DFT results

PBEsol on r2SCAN geometries run on interstitial Be in amorphous MoN, relaxed from the largest voids, mean over sites (remark: not checked against measurements; a learned potential made the glass; an estimate, as the glass settled further at some sites) finished: heat of solution relative to bulk Be = -0.73 eV